| Crystal | Case | Functional | Remark | C44 [GPa] | C55 [GPa] | C66 [GPa] |
|---|---|---|---|---|---|---|
| polar o-HfO2 with 6.25% of the cations replaced by Sr and 3.12% of the O sites left vacant as compensation | coherently strained (111) film, +2% biaxial, disorder represented by one Hf30Sr2O62 quasirandom cell, single ferroelectric domain, 1-axis long, 3-axis parallel to the fluorite-referenced polarization | r²SCAN+rVV10 | not checked against measurements; the polar phase is strongly distorted | 78 | 58 | 62 |
| polar orthorhombic (Pca21) ZrO2 with Ga on 6.25% of the cation sites and compensating vacancies on 1.56% of the O sites | (001) film at +3% biaxial strain, one quasi-random Zr30Ga2O63 cell, single domain, axis 1 the long one and 3 along the polarization as counted from fluorite | GGA-PBEsol | not checked against measurements; the polar phase is strongly distorted | 64 | 18 | 60 |
| Ce-alloyed polar Pca2₁ HfO2 with Ce on 6.25% of cation sites | coherently strained (111) film, -3% biaxial, disorder represented by one Hf30Ce2O64 quasirandom cell, single ferroelectric domain, 1-axis long, 3-axis parallel to the fluorite-referenced polarization | LDA | not checked against measurements | 94 | 103 | 144 |
| Ge-alloyed polar Pca2₁ ZrO2 with Ge on 6.25% of cation sites | coherently strained (111) film, -1% biaxial, disorder represented by one Zr30Ge2O64 quasirandom cell, single ferroelectric domain, 1-axis long, 3-axis parallel to the fluorite-referenced polarization | r²SCAN+rVV10 | not checked against measurements | 81 | 68 | 108 |
| polar orthorhombic (Pca21) Hf0.5Zr0.5O2 with Ce on 12.5% of the cation sites | (001) film at -2% biaxial strain, one quasi-random Hf14Zr14Ce4O64 cell, single domain, axis 1 the long one and 3 along the polarization as counted from fluorite | LDA | not checked against measurements | 86 | 92 | 134 |
| Ti-alloyed polar Pca2₁ HfO2 with Ti on 6.25% of cation sites | coherently strained (111) film, -1% biaxial, disorder represented by one Hf30Ti2O64 quasirandom cell, single ferroelectric domain, 1-axis long, 3-axis parallel to the fluorite-referenced polarization | GGA-PBEsol | not checked against measurements | 91 | 94 | 137 |
| polar orthorhombic (Pca21) Hf0.5Zr0.5O2 with S on 6.25% of the anion sites | stress-free, one quasi-random Hf16Zr16O60S4 cell, single domain, axis 1 the long one and 3 along the polarization as counted from fluorite | GGA-PBEsol | not checked against measurements | 48 | 81 | 122 |
| polar o-ZrO2 with 6.25% of the cations replaced by La and 1.56% of the O sites left vacant as compensation | coherently strained (111) film, +1% biaxial, disorder represented by one Zr30La2O63 quasirandom cell, single ferroelectric domain, 1-axis long, 3-axis parallel to the fluorite-referenced polarization | GGA-PBEsol | not checked against measurements | 73 | 64 | 94 |
| polar Pca2₁ phase of ZrO2 with 12.5 cat.% Gd and 12.5 cat.% Ta | 0 GPa, Zr24Gd4Ta4O64 quasirandom supercell, single configuration, single domain, 1-axis on the long axis, 3-axis on the polarization vector as defined from cubic fluorite | LDA | not checked against measurements | 82 | 85 | 123 |
| polar orthorhombic (Pca21) Hf0.5Zr0.5O2 with Lu on 6.25% of the cation sites and compensating vacancies on 1.56% of the O sites | (111) film at +2% biaxial strain, one quasi-random Hf15Zr15Lu2O63 cell, single domain, axis 1 the long one and 3 along the polarization as counted from fluorite | GGA-PBEsol | not checked against measurements | 73 | 57 | 95 |
| polar o-HfO2 with 18.8% of the cations replaced by Yb and 4.69% of the O sites left vacant as compensation | 0 GPa, Hf26Yb6O61 quasirandom supercell, single configuration, single domain, 1-axis on the long axis, 3-axis on the polarization vector as defined from cubic fluorite | r²SCAN+rVV10 | not checked against measurements; the polar phase is strongly distorted; a more distorted form of the stress-free polar phase is lower | 61 | 56 | 87 |
| polar o-phase of Hf0.5Zr0.5O2 (Pca2_1) with Ge substituting 3.12% of the cations and 3.12% of the O sites left vacant without charge compensation | 0 GPa, Zr16Hf15GeO62 quasirandom supercell, single configuration, single domain, 1-axis on the long axis, 3-axis on the polarization vector as defined from cubic fluorite | r²SCAN | not checked against measurements | 85 | 81 | 113 |
| polar Pca2₁ phase of HfO2 with 3.12 cat.% Gd and 3.12 cat.% Nb | 0 GPa, Hf30GdNbO64 quasirandom supercell, single configuration, single domain, 1-axis on the long axis, 3-axis on the polarization vector as defined from cubic fluorite | r²SCAN | not checked against measurements | 94 | 90 | 133 |
| O-deficient orthorhombic Pca2_1 Hf0.5Zr0.5O2 with uncompensated vacancies on 1.56% of the O sites | coherently strained (001) film, -2% biaxial, disorder represented by one Hf16Zr16O63 quasirandom cell, single ferroelectric domain, 1-axis long, 3-axis parallel to the fluorite-referenced polarization | GGA-PBEsol | not checked against measurements | 89 | 99 | 145 |
| Hf0.5Zr0.5O2 in space group Pca2₁ (No. 29) | coherently strained (111) film, +2% biaxial, disorder represented by one Hf16Zr16O64 quasirandom cell, single ferroelectric domain, 1-axis long, 3-axis parallel to the fluorite-referenced polarization | r²SCAN+rVV10 | not checked against measurements | 86 | 75 | 117 |
| Ti-alloyed polar Pca2₁ Hf0.5Zr0.5O2 with Ti on 6.25% of cation sites | 0 GPa, Hf15Zr15Ti2O64 quasirandom supercell, single configuration, single domain, 1-axis on the long axis, 3-axis on the polarization vector as defined from cubic fluorite | r²SCAN+rVV10 | not checked against measurements | 90 | 86 | 129 |